| compound | case | functional | remark | minimum Cl–Zr bond distance to the substrate [Å] | Cl-Zr bond length to surface (max) [Å] | vertical distance above the highest heavy atom of the adsorbate-free surface [Å] |
|---|---|---|---|---|---|---|
| pristine (-111) facet of m-ZrO2 | Cl atom (bonded to 2 Zr of the surface) of reacted Cl2 (split into Cl (on O) and Cl (on Zr)), surface concentration Γ = 0.75 nm⁻² | r²SCAN+rVV10 | other products may be lower | 2.58 | 3.01 | 0.9 |